tetragonal Ta5Ru [P4/mmm, tetragonal], (110) face, 9.1 Å thick film by DFT-r2SCAN → mean distance to the closest neighbouring atom 2.711 Å, vertical distance between the film's topmost and bottommost nuclei 6.822 Å, shortest interatomic distance 2.570 Å
orthorhombic Sn2STe [Pmc21, orthorhombic], (010) face, 9.2 Å thick film by DFT-HSE06 → mean distance to the closest neighbouring atom 2.692 Å, vertical distance between the film's topmost and bottommost nuclei 7.764 Å, shortest interatomic distance 2.548 Å
orthorhombic CuCN2 (copper carbodiimide) [Cmcm, orthorhombic], (100) face, 5.9 Å thick film by DFT-r2SCAN → mean distance to the closest neighbouring atom 1.418 Å, vertical distance between the film's topmost and bottommost nuclei 4.566 Å, shortest interatomic distance 1.225 Å
tetragonal YAuCuSi2 [I-4m2, tetragonal], (100) face, 8.1 Å thick film by DFT-r2SCAN → mean distance to the closest neighbouring atom 2.510 Å, vertical distance between the film's topmost and bottommost nuclei 6.372 Å, shortest interatomic distance 2.334 Å
YMnFeGe2, (100)-oriented film, t ≈ 8 Å, outermost Mn atoms replaced with Cu by DFT-PBEsol → mean distance to the closest neighbouring atom 2.452 Å, separation of the outermost nuclei along the surface normal 6.312 Å, distance from a substituted site to the nearest host atom in the film 2.307 Å
tetragonal Sr2Pt2Pd2P3 [I-4m2, tetragonal], (100) face, 8.3 Å thick film by DFT-r2SCAN → mean distance to the closest neighbouring atom 2.516 Å, vertical distance between the film's topmost and bottommost nuclei 6.642 Å, shortest interatomic distance 2.262 Å
MgLaPdSi2 [I-4m2], (100) surface, 6.3 Å film by DFT-r2SCAN → mean distance to the closest neighbouring atom 2.589 Å, vertical distance between the film's topmost and bottommost nuclei 4.535 Å, shortest interatomic distance 2.344 Å
TbIr2Ge2, (100) film, about 8 Å thick, with Pt for the outermost Ir by DFT-PBEsol → mean distance to the closest neighbouring atom 2.548 Å, separation of the outermost nuclei along the surface normal 6.717 Å, distance from a substituted site to the nearest host atom in the film 2.510 Å
trigonal Ti6N2O [P-31m, trigonal], (10-10) face, 8.9 Å thick film by DFT-r2SCAN → mean distance to the closest neighbouring atom 2.017 Å, vertical distance between the film's topmost and bottommost nuclei 7.378 Å, shortest interatomic distance 1.914 Å
triclinic Cs3Te2Se2 [P-1, triclinic], (110) face, 8.8 Å thick film by DFT-PBEsol → mean distance to the closest neighbouring atom 3.027 Å, vertical distance between the film's topmost and bottommost nuclei 6.705 Å, shortest interatomic distance 2.410 Å
tetragonal Mn5Fe2Ni3 [P4/mmm, tetragonal], (110) face, 8.0 Å thick film by DFT-PBEsol (remark: doubtful) → mean distance to the closest neighbouring atom 2.379 Å, vertical distance between the film's topmost and bottommost nuclei 6.358 Å, shortest interatomic distance 2.276 Å
monoclinic NbCrTe5 [P21/m, monoclinic], (001) face, 20.1 Å thick film by DFT-PBEsol → mean distance to the closest neighbouring atom 2.723 Å, vertical distance between the film's topmost and bottommost nuclei 18.25 Å, shortest interatomic distance 2.574 Å